Computed values

According to DFT (PBE), trigonal Mo2SeTe3 (space group P3m1, No. 156) (-0.75% equibiaxial strain in (0001)) has an effective mass of electrons of 0.46 m_e. At the WC level, tetragonal CaFMgN (space group I-4m2, No. 119) shows an effective mass of electrons of 0.25 m_e.